Calculated properties

We ran r²SCAN+rVV10 on a rearranged form of fluorinated monoclinic HfO2(-111), with F, after replacing 3.1 O per nm² by 2 F each (1.31 nm² cell) (remark: a rebuilt layer, which a real surface needn't reach) and found that its mean net Bader charge before modification, lifted surface Hf atoms bonded to 2 added F atoms is 2.77 e and its mean Bader charge of lifted surface Hf bonded to 2 F from the added atoms, after modification is 2.87 e. When initially clean rutile TiO$_{2}$(110) with 7.8 adsorbed HBr molecules per nm² (1.15 nm² cell) is calculated with r²SCAN+rVV10 (remark: sensitive to the slab's thickness), the average Bader charge, before surface modification, on surface O atoms that receive 1 added H is -1.04 e, the Q$_{Bader}$ (mean, after modification) of surface O bonded to 1 added H is -1.23 e, the mean interatomic distance, prior to modification, along the O–Ti back bonds that stay intact, for surface O binding 1 added H is 1.817 Å and the average length of the unbroken O–Ti back bonds after surface modification, for surface O atoms with 1 added H attached is 1.970 Å. We ran r²SCAN+rVV10 on initially bare α-Al2O3(0001), after adsorbing 15.3 HCl per nm² (1.37 nm² cell) (remark: a rebuilt layer, which a real surface needn't reach) and found that its mean net Bader charge before modification, lifted surface O atoms bonded to 1 added H atoms is -1.71 e, its mean Bader charge of lifted surface O bonded to 1 H from the added atoms, after modification is -1.53 e, its initial mean length of the O–Al back bonds that survive modification, for surface O that ends up lifted and bonded to 1 added H is 1.730 Å and its average length of the intact O–Al back bonds after surface modification (lifted surface O bonded to 1 added H) is 1.828 Å. When initially bare Si0.5Ge0.5(100), with buckled dimers (p(2×2)), after adsorbing 9.8 F per nm² (1.23 nm² cell) is calculated with r²SCAN+rVV10 (remark: a rebuilt layer, which a real surface needn't reach; one random arrangement of the alloy), the average Bader charge, before surface modification, on surface Si atoms that receive 1 added F is 0.06 e, the Q$_{Bader}$ (mean, after modification) of surface Si bonded to 1 added F is 0.97 e, the average intact back-bond distance to Ge and Si prior to modification, for surface Si subsequently coordinated by 1 added F is 2.370 Å and the mean bond length of the unbroken Si–Ge and Si–Si backbonds after surface modification (surface Si bound to 1 of the added F atoms) is 2.402 Å.